LAK on r²SCAN geometries run on a-InGaZnO4 at a low density of 5.53 g/cm³, O atom (bonded to 2 In and 1 Ga; 2.54 Å from the defect) at interstitial H (charge +1; as a hydroxyl; nearest metals In at 2.7 Å, In at 2.7 Å, Ga at 2.9 Å, In at 3.6 Å and Ga at 4.0 Å) (remark: such values missed their lab check; a learned potential made the glass) finished: quadrupole coupling C_Q of ¹⁷O = 4.03 MHz
rev-vdW-DF2 run on CCOH adsorbed on Ru(10-11) finished: shortest bond from adsorbate C to surface Ru = 2.01 Å, C-C bond length within the adsorbate = 1.39 Å, C-O bond length within the adsorbate = 1.34 Å, O-H bond length within the adsorbate = 0.98 Å
LAK run on RhScSi (Pnma), geometry optimized at the r²SCAN level, axis convention b < a < c finished: mean Fermi velocity = 3.74 ×10⁵ m/s
ωB97X-D3(BJ) run on the transition state of the gas-phase protolysis TaBr5 + HCOOH → Ta(HCOO)Br4 + HBr, singlet path finished: Ta-Br distance (breaking bond) = 2.90 Å, Ta-Br Mayer bond order (breaking bond) = 0.38, H-O distance (breaking bond) = 3.88 Å, H-O Mayer bond order (breaking bond) = 0.00, Ta-O distance (forming bond) = 1.90 Å, Ta-O Mayer bond order (forming bond) = 1.06
PBEsol ΔSCF on r²SCAN geometries run on monoclinic HfO2(001) between Ti3AlC(001) electrodes, C atom (bonded to 6 Ti at 2.02 to 2.15 Å; 2.0 Å into the electrode from the electrode's outer plane) in a stack (remark: atoms' shifts narrowly missed their lab check; one small model of the interface; the stack's own moments are left out) finished: core-level C 1s binding energy (from the Fermi level, calibrated to one measured line) = 282.36 eV, core-level C 1s binding-energy shift (relative to the mean line inside the electrode) = 0.02 eV, initial-state part of the C 1s shift (relative to the mean line inside the electrode) = 0.02 eV, final-state (screening) part of the C 1s shift (relative to the mean line inside the electrode) = 0.00 eV
r²SCAN+rVV10 run on amorphous HfO2 with 6.7 OH per nm², reaction O-H* + RuCp2 → O-Ru(C5H5)* + CpH (RuCp2 = bis(cyclopentadienyl)ruthenium), 1.19 nm² cell (remark: one patch of a glass that a learned potential made) finished: zero-point correction to the transition-state energy (relative to the separated reactants) = 0.00 eV
r²SCAN+rVV10 run on Mg(EtCp)2 adsorbed on α-cristobalite SiO2(101) with 4.9 single silanols per nm², coverage 0.61 per nm², intact (remark: this method missed its lab check) finished: adsorption energy (negative if bound) = -0.93 eV
transition-state theory on rev-vdW-DF2//r²SCAN+rVV10 run on bare (110) face of tungsten, reaction [S]* + HfCl4 → Cl* + [S]HfCl3* at a full inhibitor layer of butanethiol (bound by BuSH → C4H9* + S* + ½ H2; 2.7 per nm²), 1.48 nm² periodic slab, gas held at 10 Pa (remark: not checked against measurements; an unconfirmed saddle; the top may be a constrained point on the way into the layer; with estimated vibrations) finished: log10 of the rate constant of the reaction from the adsorbed state in s⁻¹ (250 °C) = 8.2
HSE run on wurtzite GaN (P63mc), interstitial Fe, charge +2, spin 2, about Cs symmetry, nucleus: Ga with 4 N at 1.89 to 2.06 Å and 1 Fe at 2.52 Å, 2.52 Å from the atom with the most spin, mean of 2 alike (remark: the isotropic part lacks core polarization) finished: principal ⁶⁹Ga hyperfine value (smallest in size) = -8.47 MHz, principal ⁶⁹Ga hyperfine value (middle in size) = -9.79 MHz, principal ⁶⁹Ga hyperfine value (largest in size) = -11.0 MHz
r²SCAN run on amorphous indium-zinc oxide (1:3 In:Zn), Zn atom (neighbours O at 1.89, 1.99, 2.00 and 2.02 Å; nearest metal Zn at 2.61 Å; 3.93 Å from the defect) at interstitial H (charge +1; as a hydroxyl; nearest metals Zn at 2.5 Å, In at 2.6 Å, Zn at 2.6 Å, Zn at 2.6 Å and Zn at 2.6 Å) (remark: not checked against measurements; a learned potential made the glass; without the cell's charged background, about 0.2 eV higher per unit of positive charge; with the core hole its sign may differ) finished: initial-state Zn 1s binding-energy shift (relative to its element's mean in the defect-free film) = 0.16 eV, initial-state Zn 1s binding-energy shift (relative to the same atom without the defect) = 0.24 eV
r²SCAN with HSE06 band edges run on 4H-silicon carbide, Ti_C defect, at the 2b Wyckoff position with 4 Si nearest neighbours, average distance 1.88 Å (remark: this method missed its lab check on levels) finished: zero phonon line (hole capture at charge +1) = 1.64 eV, relaxation energy (hole capture at charge +1) = 0.29 eV, mean phonon energy (hole capture at charge +1) = 83 meV, lower bound on the Huang Rhys factor (hole capture at charge +1) = 3.5, classical barrier to nonradiative capture (hole capture at charge +1) = 1.55 eV, emission width at 300 K (hole capture at charge +1) = 0.38 eV
r²SCAN-D4/SMD//B3LYP-D4 with no outer waters and a literature proton hydration energy run on aqueous equilibrium N2H6²⁺ ⇌ N2H5⁺ + H⁺, ligand, in any protonation state: hydrazine (remark: the same calculation in ωB97M-V/SMD missed its lab check; the method's mean absolute error on like measurements is 3.4 log units) finished: pKa at 25 °C = -11.7
HSE run on La-doped m-ZrO2 (P21/c, 12.5% cation substitution, charge-compensating vacancies at 3.12% of O sites, dopants sequentially filling neighboring cation planes normal to the polar-phase b axis), Zr28La4O62 supercell, cell shape and volume relaxed to zero stress (remark: not checked against measurements) finished: mean optical permittivity = 4.44
PBEsol on HSE06 geometries run on diamond cubic silicon, (V_Si + S_Si) complex, charge +1, spin 1/2, about Cs symmetry, nucleus: Si with 4 Si at 2.35 to 2.36 Å, 5.89 Å from the atom with the most spin finished: net spin on the atom (in its Voronoi cell) = 0.015 electrons
r²SCAN+rVV10 run on Au adatom on freestanding perfect graphene, biaxially stretched by 2%, landing site, 72 atoms in the sheet supercell finished: work function (on the atom's side) = 4.72 eV
r²SCAN run on Ti impurity at the fcc-Cu Σ13(320)[001] STGB, one impurity atom per 0.69 nm² (remark: not checked against measurements) finished: free-surface segregation energy from a substitutional site in bulk Cu (negative if bound) (solute at its most stable site on either fracture surface) = -0.27 eV
HSE06 on r²SCAN+rVV10 geometries run on rock salt Ga0.75Sc0.25N with Gd on 2.08% of the cation sites, stress-free, one quasi-random Ga35Sc12GdN48 cell (remark: this method missed its lab check; 4f levels left out) finished: computed band gap (counting any defect levels) = 2.6 eV
PBEsol on r²SCAN geometries run on tantalum diboride (TaB2) (P6/mmm), interstitial Co (Co_i) diffusion (remark: not checked against measurements) finished: migration barrier (within the (001) plane) = 2.88 eV, migration barrier (in all three dimensions) = 3.07 eV, solution energy at the highest saddle (against bulk Co) = 6.91 eV, energy of the true interstitial above the lowest form, where it takes a host atom's site = 2.65 eV, migration barrier as a true interstitial, never resting on a host atom's site = 0.23 eV
optB88-vdW//rev-vdW-DF2 run on the reaction MoO(H2O)N* → MoON* + H2O* on Mo/N-terminated β-Mo2N(001) (remark: the same calculation in rev-vdW-DF2 missed its lab check) finished: activation barrier from the adsorbed reactant = 0.56 eV
GGA-PBEsol run on N-terminated rock-salt TiN(111) / L12 Al3Sc(111) junction, bottom-up layer order, 4:1 surface-cell ratio, up to 1.8% applied strain, close-packed rows parallel (remark: the same calculation in r2SCAN missed its lab check; an idealized interface) finished: work of adhesion (between the lower TiN and the upper Al3Sc) = 5.06 J/m²
BEEF-vdW on rescaled rev-vdW-DF2 geometries run on In substituting for one Ti atom at a depth of 4.7 Å in Si-terminated C54 TiSi2(111), c > b > a cell setting (remark: the same calculation in rev-vdW-DF2 missed its lab check on pure metals; the clean surface is partly reconstructed) finished: substitution energy (In taken from gaseous InH3 minus 3/2 H2, Ti returned to solid Ti) = 2.38 eV
r²SCAN-D4/SMD//B3LYP-D4 run on the aqueous cleavage of the Si-O bond of Si(OH)3-OTi(OH)3 (a cluster model of a silicate of Ti) by acid hydrolysis with H3O⁺, 3 further explicit waters, etchant at 1 mol/L, associative path (remark: this method missed its lab check; the metal has fewer neighbors than in many solids, so may react far more easily than its film; the metal may hold too few waters; forms with a further bridge, which can be much lower, were left out) finished: Gibbs energy barrier at 25 °C (largest rise from the reactants or any minimum reached first) = 65.4 kJ/mol, log10 of the Eyring rate per bond in s⁻¹ (25 °C, 1 mol/L of etchant) = 1.3
B2GP-PLYP-D3(BJ)//ωB97X-D3(BJ) run on dissociation of an isolated ReO2Cl2 molecule into ReO2Cl and Cl⁻ upon capture of a free electron (remark: not checked against measurements) finished: thermochemical threshold energy at 0 K = -0.28 eV
r²SCAN ΔSCF on HSE06 geometries run on amorphous SiO2 film on amorphous InGaZnO4, Si atom (bonded to 4 O at 1.60 to 1.67 Å; 4.2 Å from the defect's centre; 1.1 Å into the amorphous SiO2 from the interface) at an O vacancy with added N (charge +4; spin moment 1 μB; 0.4 Å into the amorphous SiO2 from the interface) in a stack (remark: atoms' shifts narrowly missed their lab check; one small model of the interface; the mean of any spin-split line; includes a wider rearrangement of the stack; atoms move off their sites; the passivant doesn't stay bonded at the defect; the frozen core made Si's shifts 12% too large in test molecules) finished: core-level Si 2p binding-energy shift (relative to the same atom without the defect) = 1.73 eV